loss of one O atom from adsorbed HCOOH to the Ru(101̄5) surface, leaving CHOH* and O*; optB88-vdW//rev-vdW-DF2 (remark: not checked against measurements); energy of reaction with all species adsorbed separately: -0.59 eV
clean (111) facet of Cu, reaction Ti(NMe2)4 → Ti(NMe2)3* + NMe2* (Ti(NMe2)4 = tetrakis(dimethylamido)titanium), surface cell area 0.88 nm²; rev-vdW-DF2//r2SCAN+rVV10 (remark: not checked against measurements); reaction energy from the separated reactants to the adsorbed products, with the surface annealed: -0.81 eV
loss of one F atom from adsorbed CH₃F to the Mo(111) surface, leaving CH₃* and F*; optB88-vdW//rev-vdW-DF2 (remark: not checked against measurements); energy of reaction with all species adsorbed separately: -2.17 eV
the reaction WCl3* → WCl2* + Cl* on W(110); RPBE//rev-vdW-DF2 (remark: this method puts whole depositions too far uphill); energy of reaction with all species adsorbed separately: -0.68 eV
loss of one H atom from adsorbed CH₃NH to the surface, forming CH₃N* and H*, on Si-terminated NbSi₂(101̄2); RPBE//rev-vdW-DF2 (remark: not checked against measurements); energy of reaction with all species adsorbed separately: 0.01 eV
CH₂OH(a) → CH₂(a) + OH(a), RhAl(110), Al/Rh termination; optB88-vdW//rev-vdW-DF2 (remark: not checked against measurements); energy of reaction with all species adsorbed separately: -0.38 eV
Ti(0001) whose terrace holds 0.8 I atoms per nm², etch step *TiI2 + *I → TiI3(g) (the Ti is an adatom, and takes I from the terrace), 1.19 nm² supercell; rev-vdW-DF2//r2SCAN+rVV10 (remark: not checked against measurements; its electronic state is in doubt; r2SCAN+rVV10's magnetism here may be an artefact; the open-shell product is less sure); reaction energy including product desorption: 5.95 eV; energy change on desorption of the gaseous product: 5.85 eV
Cu₂O(100) with 5.6×10¹⁴ cm⁻² bridging OH (copper native oxide model), reaction C5H7O2* + H* → Hacac at a full inhibitor layer of acetylacetone (enol) (bound by Hacac + OH* → C5H7O2* + H2O; 2.8 per nm²), surface cell area 1.43 nm²; rev-vdW-DF2//r2SCAN+rVV10 (remark: r2SCAN+rVV10 missed its lab check on layers' densities and losses); reaction energy excluding product desorption: 1.70 eV; ΔE_rxn to the separated products: 2.72 eV; gaseous product desorption energy: 1.01 eV
low-cristobalite SiO₂(101) carrying 4.9 single silanol (≡Si–OH) sites per nm², etch step (*O)2SnF2 + HCl(g) → (*O)SnClF2 + *OH (HCl breaking the Sn-O back bond; once the site has reacted with 1 HF; Sn in place of the reacting Si atom; the site also has a dative bond to *OH), cell area 1.63 nm²; rev-vdW-DF2//r2SCAN+rVV10 (remark: not checked against measurements); product energy relative to the separated reactants at the best site found: -1.08 eV
surface dissociation step SiH₃I* + * → SiH₂I* + H* on Co/Si-terminated CoSi(100); r2SCAN+rVV10//rev-vdW-DF2 (remark: not checked against measurements; the slab's lower magnetic state isn't used); energy of reaction with all species adsorbed separately: -0.35 eV
the reaction CNH* → CN* + H* on Ni/Si-terminated NiSi(010) (axes b < a < c); r2SCAN+rVV10//rev-vdW-DF2 (remark: not checked against measurements); energy of reaction with all species adsorbed separately: -0.23 eV
the reaction AlClF2* → AlF2* + Cl* on Al-terminated RuAl(100); rev-vdW-DF2 (remark: this method puts whole depositions too far uphill); energy of reaction with all species adsorbed separately: 0.58 eV
loss of one F atom from adsorbed RhF₃ to the Rh(111) surface, leaving RhF₂* and F*; RPBE//rev-vdW-DF2 (remark: this method puts whole depositions too far uphill); energy of reaction with all species adsorbed separately: 0.10 eV
bare (100) face of TiN, reaction MoOF4 → MoOF3* + F* at a full inhibitor layer of butanethiol (bound by BuSH → C4H9S* + ½ H2; 5.6 per nm²), less one molecule per cell,, surface cell area 1.78 nm²; r2SCAN+rVV10 (remark: not checked against measurements; the inhibitors move aside, over an unknown barrier; the reference layer relaxed to a lower form); ΔE, separated reactants → adsorbed products: -2.35 eV
conversion of adsorbed MoO₂(NH₃)Cl to adsorbed MoO₂(HCl)(NH₂) on Mo/N-terminated β-Mo₂N(001); rev-vdW-DF2 (remark: this method puts whole depositions too far uphill; a bond is so stretched that an adsorbate may be little more than its pieces); energy of reaction with all species adsorbed separately: 1.48 eV
reaction Al(iPr-amd)(C2H5)2* → Al(iPr-amd)(C2H5)* + C2H5* on Al/Co-terminated CoAl(110), iPr-amd: N,N'-diisopropylacetamidinate; rev-vdW-DF2 (remark: this method puts whole depositions too far uphill); energy of reaction with all species adsorbed separately: -0.84 eV